Relaxed structures from a DFT study of Au on B's site at the As core of the 30° Shockley partial in BAs (F-43m)

They can include metastable forms and reference structures, such as a clean host or a free molecule. Learned potentials proposed many of the starting structures, and made any amorphous part.

The defect in the dipole's cell (As288AuB287), relaxed in r2SCAN:
576
Lattice="18.0959 -16.6167 0.8433 17.1672 16.6167 -0.6945 0 0 13.5337" pbc="T T T"
As 10.553 7.959 -0.266
B 10.552 5.858 -0.227
B 12.53 8.639 -0.166
B 24.258 8.634 -0.212
As 14.53 5.181 -0.104
As 20.4 5.178 -0.089
B 16.487 5.866 -0.086
B 22.338 5.875 -0.136
As 16.465 7.937 -0.102
As 22.318 7.935 -0.147
B 18.419 8.62 -0.1
As 12.546 10.724 -0.148
As 18.421 10.689 -0.079
B 14.523 11.4 -0.086
B 20.37 11.371 -0.1
As 20.388 13.435 -0.051
As 18.514 2.413 -0.011
B 14.587 3.11 -0.037
B 20.447 3.11 -0.041
As 14.57 13.475 -0.02
B 16.544 14.166 0.002
As 16.668 -0.354 0.1
B 12.796 0.331 0.102
B 18.597 0.342 0.075
As 14.826 -3.124 0.207
B 22.656 -2.403 0.224
As 10.905 -0.406 0.159
B 10.94 -2.49 0.266
B 9.05 -5.306 0.404
As 9.049 -3.286 0.402
As 26.687 -3.009 0.419
As 7.089 -5.941 0.497
B 26.681 -5.118 0.466
B 5.156 -2.508 0.586
As 5.179 -0.426 0.698
B 28.708 -2.369 0.772
B 3.312 0.342 0.797
As 3.469 2.434 0.942
As 34.767 -0.356 0.962
B 32.852 0.354 1.012
B 5.428 3.117 0.998
As 5.585 5.2 1.139
As 28.853 -0.291 1.153
B 29.113 3.186 1.293
As 29.138 5.234 1.322
B 7.568 5.938 1.292
As 9.714 2.303 1.4
B 25.252 5.912 1.444
B 9.568 8.683 1.386
As 27.18 2.524 1.486
As 11.562 5.189 1.506
As 23.323 5.194 1.542
As 13.52 7.953 1.545
As 25.24 7.959 1.451
As 21.437 2.422 1.65
B 11.61 3.103 1.603
B 23.361 3.128 1.585
As 17.473 5.175 1.616
B 13.532 5.87 1.566
B 19.419 5.864 1.603
As 19.396 7.931 1.589
B 15.486 8.632 1.584
B 21.343 8.618 1.557
As 15.495 10.708 1.608
As 21.339 10.679 1.574
B 17.458 11.392 1.623
As 8.058 -0.554 1.739
B 21.534 0.351 1.732
As 15.584 2.412 1.677
B 17.526 3.105 1.669
As 17.496 13.466 1.683
B 19.454 14.156 1.671
As 15.785 -14.173 1.848
B 17.74 -13.474 1.832
As 13.754 -0.364 1.821
As 19.603 -0.348 1.767
As 25.398 -0.291 1.753
B 9.89 0.288 1.835
B 15.683 0.34 1.782
As 17.793 -11.402 1.899
B 19.755 -10.711 1.913
As 19.777 -8.636 1.943
B 15.866 -7.946 1.944
As 15.853 -5.879 1.937
B 17.798 -5.185 1.924
As 17.755 -3.115 1.879
B 13.841 -2.436 1.896
B 19.699 -2.419 1.873
B 13.914 -10.699 1.955
As 13.921 -8.638 1.976
B 21.741 -7.945 1.984
As 21.737 -5.867 1.971
B 11.947 -5.217 1.996
B 23.698 -5.163 2.031
As 11.917 -3.15 1.961
As 23.666 -3.086 1.965
B 25.62 -2.353 2.021
As 25.679 -8.606 2.105
B 10.023 -7.982 2.079
As 10.015 -5.933 2.088
B 8.061 -2.564 2.079
As 27.68 -5.838 2.203
B 6.116 -5.259 2.212
As 6.12 -3.208 2.243
B 27.167 0.572 2.173
B 29.668 -5.183 2.375
As 29.707 -3.105 2.448
B 6.223 0.248 2.352
B 31.71 -2.436 2.523
As 2.375 -0.366 2.489
B 0.458 0.348 2.541
As 6.264 2.271 2.612
As 31.902 -0.352 2.691
B 30.025 0.352 2.773
As 30.078 2.454 2.925
As 8.601 5.358 2.998
B 28.168 5.922 3.035
B 26.207 3.287 3.139
As 26.207 5.29 3.132
As 10.587 8.005 3.118
B 10.575 5.935 3.152
B 22.345 5.873 3.246
As 22.322 7.935 3.236
B 24.267 8.625 3.171
B 12.549 8.674 3.221
As 12.557 10.746 3.24
As 12.638 2.397 3.342
As 24.326 2.459 3.28
Au 8.447 2.936 3.331
B 14.585 3.103 3.344
B 20.455 3.108 3.34
As 14.527 5.177 3.28
As 20.405 5.177 3.293
B 16.484 5.865 3.298
As 16.466 7.938 3.281
B 18.421 8.624 3.284
As 18.427 10.695 3.304
B 14.528 11.413 3.303
B 20.38 11.38 3.284
As 20.412 13.45 3.336
B 24.362 0.37 3.393
As 18.521 2.414 3.37
As 14.568 13.484 3.371
B 16.54 14.171 3.393
As 18.689 -14.178 3.515
B 20.664 -13.48 3.529
As 16.686 -0.352 3.478
As 22.477 -0.334 3.462
B 12.75 0.326 3.501
B 18.618 0.343 3.453
B 14.844 -13.464 3.569
As 14.879 -11.396 3.625
As 20.728 -11.405 3.603
B 16.828 -10.707 3.603
As 16.842 -8.636 3.63
B 18.796 -7.946 3.633
As 18.785 -5.874 3.624
B 14.871 -5.192 3.63
B 20.738 -5.182 3.644
As 14.831 -3.124 3.589
As 20.695 -3.111 3.591
B 16.766 -2.424 3.559
B 22.641 -2.402 3.612
As 10.822 -0.404 3.586
B 22.703 -10.718 3.662
As 11.005 -8.652 3.745
As 22.731 -8.633 3.691
B 12.945 -7.954 3.681
As 12.933 -5.894 3.675
B 10.931 -2.467 3.655
B 24.703 -7.935 3.788
As 24.71 -5.842 3.759
B 9.027 -5.238 3.792
As 9.013 -3.168 3.791
As 26.702 -3.025 3.798
As 7.089 -5.935 3.881
B 26.689 -5.129 3.85
B 5.199 -2.495 3.991
B 27.228 0.568 3.997
B 28.736 -2.387 4.134
As 5.323 -0.416 4.092
B 3.4 0.334 4.176
As 34.746 -0.354 4.374
As 28.986 -0.315 4.414
B 32.824 0.353 4.426
As 3.527 2.422 4.377
B 5.529 3.096 4.418
As 5.605 5.187 4.505
B 29.132 3.194 4.643
As 27.212 2.515 4.716
As 29.144 5.238 4.695
B 7.583 5.9 4.692
B 9.57 8.678 4.776
As 11.564 5.168 4.889
As 23.32 5.196 4.934
B 25.25 5.915 4.856
As 13.522 7.95 4.926
As 25.239 7.961 4.853
B 21.343 8.618 4.94
As 25.525 -0.277 5.013
As 21.433 2.423 5.042
B 11.704 3.076 5.048
B 23.355 3.13 4.976
As 17.475 5.175 4.998
B 13.53 5.867 4.95
B 19.42 5.865 4.984
As 19.397 7.931 4.971
B 15.487 8.631 4.969
As 15.499 10.706 4.99
As 21.34 10.678 4.959
B 17.461 11.392 5.006
B 21.515 0.351 5.141
As 9.855 2.233 5.122
As 15.592 2.411 5.061
B 17.531 3.105 5.05
As 17.502 13.465 5.063
B 19.46 14.158 5.052
As 15.779 -14.173 5.24
B 17.738 -13.473 5.227
As 13.776 -0.367 5.188
As 19.592 -0.348 5.17
B 15.697 0.339 5.154
As 17.793 -11.401 5.285
B 13.917 -10.696 5.335
B 19.757 -10.71 5.299
As 19.779 -8.634 5.328
B 15.867 -7.944 5.328
As 15.852 -5.878 5.322
B 17.797 -5.185 5.308
As 11.924 -3.155 5.34
As 17.753 -3.115 5.264
As 23.679 -3.074 5.344
B 13.847 -2.438 5.275
B 19.695 -2.42 5.261
As 13.922 -8.636 5.359
B 21.744 -7.943 5.369
As 21.741 -5.863 5.354
B 11.951 -5.219 5.374
B 23.705 -5.157 5.416
B 25.645 -2.34 5.385
B 9.891 0.225 5.359
As 25.688 -8.627 5.528
B 10.024 -7.983 5.451
As 10.018 -5.935 5.451
As 27.676 -5.84 5.595
B 6.116 -5.264 5.602
As 6.122 -3.216 5.649
B 8.052 -2.563 5.555
B 29.661 -5.178 5.766
As 29.694 -3.095 5.845
B 6.251 0.33 5.827
B 31.691 -2.429 5.916
As 8.059 -0.559 5.926
As 2.405 -0.365 5.855
B 0.489 0.35 5.91
As 31.804 -0.339 6.106
As 6.552 2.39 6.128
B 29.854 0.385 6.196
As 30.028 2.466 6.315
As 8.59 5.136 6.426
B 28.173 5.909 6.416
B 8.609 3.019 6.53
B 26.268 3.117 6.51
As 26.242 5.199 6.508
B 10.562 5.857 6.54
As 10.557 7.956 6.5
B 22.338 5.875 6.631
As 22.319 7.935 6.62
B 12.532 8.64 6.601
B 24.259 8.634 6.556
As 12.547 10.724 6.62
B 24.511 0.383 6.74
As 12.707 2.4 6.747
As 24.348 2.442 6.655
B 20.448 3.111 6.726
As 14.538 5.179 6.665
As 20.4 5.178 6.677
B 16.491 5.869 6.682
As 16.469 7.94 6.666
B 18.424 8.625 6.668
As 18.427 10.696 6.689
B 14.524 11.4 6.681
B 20.379 11.381 6.669
As 14.57 13.475 6.747
As 20.403 13.452 6.721
As 22.559 -0.334 6.822
B 18.598 0.342 6.842
As 18.516 2.413 6.757
B 14.628 3.105 6.752
B 16.544 14.167 6.77
As 18.699 -14.177 6.898
B 20.667 -13.478 6.921
B 16.761 -2.425 6.945
As 16.671 -0.354 6.867
B 12.829 0.32 6.88
B 14.821 -13.47 6.957
As 14.87 -11.399 7.01
As 20.736 -11.405 6.985
B 16.824 -10.709 6.988
B 22.718 -10.728 7.039
As 16.841 -8.637 7.014
B 18.796 -7.946 7.016
As 18.787 -5.873 7.007
B 14.867 -5.193 7.015
B 20.742 -5.18 7.027
As 14.827 -3.125 6.975
As 20.702 -3.106 6.972
B 22.655 -2.403 6.992
As 10.954 -0.451 6.983
As 10.999 -8.652 7.128
As 22.735 -8.638 7.074
B 12.942 -7.957 7.064
As 12.929 -5.896 7.061
As 24.707 -5.837 7.148
B 10.964 -2.511 7.061
B 24.702 -7.928 7.183
B 9.054 -5.308 7.172
B 26.682 -5.121 7.238
As 9.06 -3.29 7.173
As 26.687 -3.011 7.188
As 7.092 -5.942 7.266
B 5.178 -2.476 7.368
B 28.707 -2.37 7.54
As 5.232 -0.371 7.49
B 3.344 0.35 7.579
As 34.767 -0.356 7.731
B 32.852 0.354 7.781
As 3.546 2.434 7.755
B 5.559 3.11 7.817
As 28.851 -0.292 7.919
As 5.6 5.189 7.904
B 29.11 3.186 8.059
As 29.137 5.234 8.088
B 7.588 5.852 8.071
B 25.252 5.91 8.21
As 25.241 7.956 8.217
B 9.568 8.665 8.156
As 9.666 2.356 8.32
As 27.178 2.524 8.252
As 11.571 5.171 8.271
As 23.323 5.193 8.309
B 13.535 5.867 8.333
As 13.519 7.947 8.31
B 21.345 8.619 8.324
As 21.342 10.681 8.34
As 21.437 2.422 8.417
B 11.627 3.09 8.361
B 17.54 3.105 8.445
B 23.361 3.128 8.352
As 17.477 5.175 8.385
B 19.421 5.866 8.37
As 19.399 7.932 8.356
B 15.485 8.631 8.352
As 15.494 10.706 8.374
B 17.458 11.392 8.39
As 17.496 13.466 8.449
B 19.455 14.16 8.437
As 8.098 -0.571 8.514
As 19.604 -0.348 8.535
As 25.396 -0.291 8.52
B 21.534 0.352 8.5
As 15.607 2.411 8.458
As 15.784 -14.173 8.616
B 17.74 -13.473 8.604
As 17.755 -3.114 8.646
B 19.698 -2.419 8.641
As 13.771 -0.369 8.598
B 9.915 0.296 8.602
B 15.695 0.339 8.558
As 17.796 -11.401 8.666
B 13.912 -10.699 8.722
B 19.76 -10.711 8.68
As 13.92 -8.638 8.743
As 19.779 -8.636 8.71
B 15.865 -7.945 8.711
As 15.852 -5.878 8.704
As 21.737 -5.868 8.738
B 17.798 -5.184 8.691
As 11.929 -3.171 8.742
As 23.665 -3.085 8.734
B 13.849 -2.442 8.671
B 10.024 -7.985 8.846
B 21.743 -7.948 8.751
B 11.954 -5.228 8.772
B 23.697 -5.162 8.803
B 25.619 -2.353 8.789
As 25.696 -8.658 8.898
As 10.019 -5.938 8.856
B 8.072 -2.577 8.851
B 27.165 0.573 8.939
As 27.678 -5.851 8.973
B 6.119 -5.258 8.979
As 6.129 -3.206 9.013
B 29.664 -5.191 9.142
As 29.704 -3.111 9.215
B 6.344 0.313 9.163
B 31.707 -2.439 9.29
As 2.381 -0.362 9.255
B 0.462 0.349 9.306
As 31.898 -0.354 9.456
B 30.023 0.351 9.539
As 6.553 2.384 9.515
As 30.074 2.454 9.689
As 8.579 5.14 9.822
B 28.168 5.921 9.802
B 8.573 3.03 9.887
B 26.207 3.287 9.906
As 26.207 5.29 9.899
B 10.556 5.854 9.923
As 10.554 7.954 9.885
B 24.268 8.622 9.937
As 24.326 2.46 10.047
As 14.529 5.176 10.047
B 22.346 5.873 10.013
As 16.466 7.937 10.048
As 22.323 7.934 10.002
B 12.528 8.639 9.986
As 12.542 10.725 10.006
B 20.382 11.382 10.049
As 12.63 2.399 10.099
As 18.528 2.413 10.143
B 14.584 3.102 10.116
B 20.459 3.109 10.111
As 20.407 5.177 10.061
B 16.485 5.865 10.066
B 18.422 8.624 10.051
As 18.427 10.695 10.07
B 14.519 11.4 10.068
As 14.561 13.475 10.136
As 20.413 13.454 10.099
As 22.477 -0.332 10.229
B 18.622 0.343 10.224
B 24.361 0.371 10.159
B 16.534 14.166 10.157
As 18.695 -14.177 10.279
B 14.838 -13.463 10.333
B 20.674 -13.478 10.296
B 16.769 -2.425 10.33
As 10.815 -0.403 10.344
As 16.691 -0.354 10.25
B 12.747 0.328 10.269
As 14.877 -11.396 10.391
As 20.732 -11.404 10.37
B 16.827 -10.705 10.368
B 22.711 -10.724 10.43
As 16.841 -8.635 10.396
B 18.794 -7.944 10.398
As 12.937 -5.901 10.447
As 18.784 -5.873 10.39
B 14.873 -5.194 10.4
B 20.738 -5.182 10.41
As 14.835 -3.126 10.36
As 20.695 -3.11 10.357
B 10.93 -2.47 10.425
B 22.64 -2.399 10.378
As 11.005 -8.653 10.513
As 22.732 -8.638 10.458
B 12.947 -7.958 10.451
As 24.711 -5.849 10.525
B 24.707 -7.949 10.556
As 7.09 -5.94 10.647
B 9.029 -5.244 10.56
B 26.688 -5.133 10.616
As 9.015 -3.178 10.562
As 26.701 -3.028 10.564
B 5.202 -2.485 10.747
As 5.335 -0.397 10.85
B 27.228 0.567 10.763
B 28.735 -2.389 10.901
B 3.404 0.338 10.935
As 34.739 -0.357 11.135
As 3.543 2.426 11.129
As 28.984 -0.317 11.18
B 32.819 0.352 11.189
B 5.548 3.103 11.197
As 5.595 5.188 11.29
B 29.131 3.194 11.41
As 27.212 2.515 11.483
As 29.144 5.237 11.462
B 7.58 5.857 11.462
B 9.565 8.667 11.541
B 25.251 5.914 11.623
As 25.24 7.96 11.621
As 9.621 2.35 11.673
B 11.595 3.084 11.74
B 23.357 3.131 11.744
As 11.559 5.168 11.655
As 23.32 5.196 11.702
B 13.529 5.862 11.716
As 13.516 7.943 11.693
As 19.396 7.929 11.738
B 15.483 8.627 11.735
B 21.342 8.615 11.706
As 21.336 10.674 11.724
As 25.524 -0.276 11.779
As 15.584 2.411 11.825
As 21.435 2.423 11.811
B 17.528 3.105 11.82
As 17.474 5.175 11.765
B 19.42 5.863 11.751
As 15.494 10.702 11.756
B 17.457 11.388 11.772
As 17.496 13.461 11.827
B 19.453 14.154 11.813
As 19.594 -0.349 11.939
B 15.692 0.34 11.923
B 21.516 0.352 11.91
As 15.771 -14.173 12
B 17.724 -13.472 11.981
As 17.79 -11.4 12.048
As 17.755 -3.116 12.033
B 13.844 -2.437 12.044
B 19.697 -2.42 12.028
As 13.768 -0.363 11.953
B 9.795 0.292 12.03
B 13.917 -10.697 12.102
B 19.753 -10.706 12.061
As 13.923 -8.639 12.128
As 19.776 -8.631 12.091
B 15.867 -7.945 12.096
B 21.741 -7.941 12.132
As 15.853 -5.879 12.09
As 21.74 -5.861 12.118
B 11.95 -5.22 12.142
B 17.798 -5.185 12.076
As 11.922 -3.154 12.103
As 23.678 -3.071 12.106
B 25.645 -2.339 12.15
B 10.024 -7.984 12.219
As 10.018 -5.937 12.219
B 23.703 -5.151 12.174
As 25.692 -8.652 12.283
B 8.04 -2.571 12.316
As 27.674 -5.847 12.359
B 6.113 -5.27 12.363
As 6.112 -3.226 12.407
B 29.657 -5.184 12.531
As 29.692 -3.099 12.611
As 2.391 -0.369 12.609
B 6.215 0.318 12.604
B 31.689 -2.432 12.682
As 8.025 -0.567 12.684
B 0.479 0.349 12.666
As 31.803 -0.341 12.871
As 6.497 2.385 12.908
B 29.854 0.385 12.962
As 30.028 2.466 13.081
As 8.568 5.157 13.213
B 28.174 5.909 13.184
B 8.546 3.041 13.264
B 26.269 3.117 13.278
As 26.242 5.2 13.275
As 24.35 2.442 13.423
B 24.513 0.383 13.507
As 12.637 2.402 13.469
As 18.679 -14.176 13.643
As 22.56 -0.334 13.59
B 14.821 -13.471 13.722
B 20.632 -13.475 13.651
As 20.725 -11.401 13.746
As 20.703 -3.106 13.739
B 16.76 -2.425 13.711
As 14.87 -11.4 13.777
B 16.823 -10.709 13.754
B 22.705 -10.718 13.813
As 16.841 -8.638 13.781
As 22.729 -8.63 13.837
B 12.942 -7.957 13.832
B 18.796 -7.945 13.783
As 12.928 -5.894 13.827
As 18.787 -5.873 13.774
B 14.867 -5.193 13.781
B 20.742 -5.18 13.793
As 10.999 -8.652 13.896
B 24.696 -7.914 13.925
As 24.703 -5.829 13.898
